Calculations on CoCr$_{3}$ (Pm-3n, #223) with DFT-PBEsol yield an enthalpy of formation of 0.04 eV atom⁻¹.

Calculations on MoVC$_{2}$ (P3m1, #156) (superlattice with 4/4 periodicity) with DFT-PBEsol yield an enthalpy of formation of -0.17 eV atom⁻¹.

Calculations on Hg$_{2}$CuBSe$_{4}$ (I-4, #82) with DFT-PBEsol yield an enthalpy of formation of -0.15 eV atom⁻¹.

With DFT (LDA), we obtain for SnNiBa (C2/m, #12) (remark: doubtful: it includes the strain energy of another functional's geometry) an enthalpy of formation of -0.44 eV atom⁻¹.

With DFT-r2SCAN, we obtain for Ni$_{4}$Ir (I4/m, #87) (remark: doubtful: it includes the strain energy of another functional's geometry) an enthalpy of formation of 0.01 eV atom⁻¹.

With DFT-PBEsol, we obtain for VTiB$_{2}$ (C2/m, #12) (superlattice with 2/2 periodicity) an enthalpy of formation of -0.86 eV atom⁻¹.

With DFT-r2SCAN, we obtain for Al$_{3}$RhCoMo (P4/mmm, #123) (superlattice with 1/1 periodicity) an enthalpy of formation of -0.57 eV atom⁻¹.

Calculations on Al$_{2}$SeSCl$_{2}$ (Pm, #6) with PET-OMAD-S+D3(BJ) (machine-learned potential) yield an enthalpy of formation of -1.23 eV atom⁻¹.